Calculated properties

| Crystal | System | Functional | Remark | Post-modification mean Bader charge of surface O bound to 1 added H [e] |
|---|---|---|---|---|
| restructured amorphous SiO<sub>2</sub> surface bearing free OH groups following uptake of 0.7 HF per nm² | 1.45 nm² cell | r²SCAN+rVV10 | a rebuilt layer, which a real surface needn't reach; one patch of a glass that a learned potential made | -1.48 |